bare zinc-blende ZnS(110), surface S atom (bonded to Zn, and to Si of the adsorbate; 1.8 Å above the adsorbate-free surface's top heavy atom) beside reacted SiCl4 (split into Cl3Si (on S and Zn) and Cl (on Zn)), surface coverage 0.82 nm⁻² by PBEsol ΔSCF on r²SCAN+rVV10 geometries (remark: its lab check passed, but had no case like this; other products may be lower) => binding energy E$_{b}$ of the sulfur 2p3/2 level with respect to the vacuum level of the surface without adsorbates (calibrated to one measured line) 166.99 eV, ΔBE(S 2p3/2) vs. the substrate peak -0.18 eV
clean, distorted cubic TaN(100) surface, S atom (bonded to Ta of the surface) of reacted SF4 (split into S (on Ta) and 4 × F (on Ta)), surface coverage 0.65 nm⁻² by PBEsol ΔSCF on r²SCAN+rVV10 geometries (remark: its lab check passed, but had no case like this; the thin slab distorts; the surface is metastable, as it has a lower form; the slab is probably too thin, so it may be 0.4 eV off; other products may be lower) => S 2p3/2 BE (vs. E$_{F}$, one-point calibration to experiment) 160.89 eV